[r2SCAN+rVV10] monoclinic bismuth aluminum selenide BiAlSe in P21/m: atomic volume = 29.9 Å3/atom
[r²SCAN] monoclinic F5GeLi in C2/c: Ge quadrupolar coupling constant CQ (absolute value) = 64.4 MHz, Ge NQR frequency ν_NQR (highest line) = 10.7 MHz
[r2SCAN+rVV10] monoclinic cesium scandium uranium telluride Cs3ScU2Te6 in C2/m: cesium 5p occupation number per atom = 6.0, occupied Cs 5p band center relative to the valence band maximum = -9.89 eV, scandium 3d occupation number per atom = 1.6, occupied Sc 3d band center relative to the valence band maximum = -2.82 eV, uranium 6d occupation number per atom = 2.0, uranium 5f occupation number per atom = 3.2
[r2SCAN+rVV10] triclinic C13H17N5OS2Zn in P-1: atomic volume = 10.2 Å3/atom
[r²SCAN] orthorhombic intermetallic Co6ZnAl5 in Cmmm: average QTAIM atomic volume of Co = 16.7 Å3, average QTAIM atomic volume of Zn = 10.8 Å3, average QTAIM atomic volume of Al = 4.9 Å3
[r²SCAN] orthorhombic nickel aluminum germanide Ni5Al3Ge2 in Cmcm: bulk resistivity times mean free path along the axis where the product is largest = 28.4 ×10⁻¹⁶ Ω m²
[r²SCAN] Ca2Ni2Ge3 in Cmcm: minimum Ni–Ge interatomic distance = 2.45 angstrom, minimum Ca–Ni interatomic distance = 2.86 angstrom, minimum Ca–Ge interatomic distance = 2.89 angstrom
[r²SCAN] monoclinic strontium fluoride SrF3 in P21/m: average Bader charge of Sr = 1.74 e, average Bader charge of F = -0.58 e
[r²SCAN] Co4Ni2Rh3 in C2/m: net magnetization = 1.32 Bohr magnetons per atom
[r²SCAN] tetragonal intermetallic SrAgAl3 in I4mm: ΔHf = -0.30 eV atom⁻¹
[r²SCAN] orthorhombic bismuth copper aluminum sulfide Bi2CuAlS5 in Cmc21: Pugh ratio (K/G) = 1.53, longitudinal sound velocity vL = 3.05 km/s, shear wave velocity = 1.80 km/s, average sound velocity = 2.00 km/s, Debye characteristic temperature = 212 K, κL,min = 0.47 W m-1 K-1
[r²SCAN] trigonal calcium indium nitride Ca9In3N2 in P-3m1: elastic modulus c11 = 84.8 GPa, elastic modulus c12 = 19.1 GPa, elastic modulus c13 = 12.7 GPa, elastic modulus c33 = 88.6 GPa, elastic modulus c44 = 26.9 GPa, elastic modulus c14 = -4.6 GPa
[r²SCAN] NTi2Zn MAX phase: width of the hyperbolic region = 0.00 eV, mean interband ε″ (800–2500 nm) = 29
[r²SCAN] NdAgAs2 in P4/nmm: DOS(EF) = 0.21 per eV per atom
[r2SCAN+rVV10] monoclinic rubidium sodium scandium chloride RbNa2ScCl6 in C2: m*h,b = 4.1 m_e, hole band mass in a direction inclined at 3° to [100] = 11 m_e
[r2SCAN+rVV10] trigonal yttrium bismuth phosphide Y3BiP2 in P-3m1: average QTAIM atomic volume of Y = 15.8 Å3, average QTAIM atomic volume of Bi = 40.5 Å3, average QTAIM atomic volume of P = 31.7 Å3
[r²SCAN] trigonal K2O6S2 in P321: m*_DOS (electrons) = 2.6 m_e, electron effective density of states (Nc) at 300 K = 1e+20 per cm³, energy separation to the next conduction band = 0.09 eV, effective hole mass = 3.1 m_e, valence band DOS mass = 9.9 m_e, Nv at 300 K = 7.8e+20 per cm³
[r²SCAN] Y2Ag7 in Cmcm: optical dielectric constant (real part, 633 nm) = -9.3, imaginary part of the dielectric function at 633 nm = 13
[r²SCAN] CuAl2Si2O7F2 in Pnma: band gap pressure coefficient = 6.8 meV/GPa, calculated volume deformation potential of the band gap aV = -0.93 eV, calculated rate of change of the minimum vertical gap with the natural logarithm of volume = -0.98 eV, normalized volume derivative of the magnetic moment, (V/M)(dM/dV) = 0.00, K = 137 GPa
[r2SCAN+rVV10] monoclinic BaGeSe3 in C2/m: m*_DOS (electrons) = 0.76 m_e, electron effective density of states (Nc) at 300 K = 1.7e+19 per cm³, energy separation to the next conduction band = 0.18 eV, effective hole mass = 0.85 m_e, valence band DOS mass = 1.8 m_e, Nv at 300 K = 6.3e+19 per cm³
[r²SCAN] orthorhombic vanadium gallium carbide V3GaC in Cmcm: incompressibility = 195 GPa
[r²SCAN] rhombohedral palladium silver antimonide Pd3AgSb8 in R-3: absorption cross section per unit volume of a small sphere in water from 400 to 700 nm = 10 μm²/μm³, absorption cross section per unit volume of a small sphere in water from 700 to 1350 nm = 3.2 μm²/μm³
[r²SCAN] trigonal potassium copper mercury fluoride K3Cu2HgF9 in P-3m1: saturation magnetic polarisation Js = 0.11 T, P(EF) = -100 %
[r²SCAN] rhombohedral intermetallic La4RhAg2In in R-3m: minimum La–Rh interatomic distance = 2.86 angstrom, minimum La–Ag interatomic distance = 3.13 angstrom, minimum La–In interatomic distance = 3.43 angstrom
[r2SCAN+rVV10] Cs2Ag2Cl5 in P4/mmm: Ag 4d partial density of states at the Fermi level per eV per Ag atom = 0.30, Cl 3p partial density of states at the Fermi level per eV per Cl atom = 0.17
[r2SCAN+rVV10] monoclinic AsBa3P in P21/c: band gap pressure coefficient = -41.8 meV/GPa, calculated volume deformation potential of the band gap aV = 1.23 eV, calculated rate of change of the minimum vertical gap with the natural logarithm of volume = -0.63 eV, K = 29.5 GPa
[r2SCAN+U] FeAm3O6 in Cmc21: saturation magnetic polarisation Js = 1.05 T
[r²SCAN] Ca2Cu6Ge5 in I4/mmm: Ca 3d partial density of states at the Fermi level per eV per Ca atom = 0.25, Cu 3d partial density of states at the Fermi level per eV per Cu atom = 0.14, Ge 4s partial density of states at the Fermi level per eV per Ge atom = 0.037, Ge 4p partial density of states at the Fermi level per eV per Ge atom = 0.45
[r2SCAN+U] rhombohedral magnesium molybdenum fluoride MgMoF6 in R-3: c-axis electron effective mass = 20 m_e
[r2SCAN+rVV10] tetragonal barium manganese palladium antimonide Ba2MnPd3Sb4 in P-4m2: normalized volume derivative of the magnetic moment, (V/M)(dM/dV) = 0.39, K = 74.6 GPa
[r2SCAN+rVV10 shifted to the HSE06 gap] rhombohedral francium silver arsenide Fr3Ag3As2 in R-3m: real part of the refractive index at 589 nm with the electric field perpendicular to c = 3.31, refractive index for 589 nm light polarised parallel to the c-axis = 3.21
[r²SCAN] orthorhombic chromium cobalt arsenide CrCoAs in Pnma: atomic volume = 13.3 Å3/atom